Calculated properties

As1 B2 P1 in R3m, no. 160, (10-10) biaxial strain, ε = -1.2%
functional: DD-PBE0
calculated smallest direct gap: 3.469 eV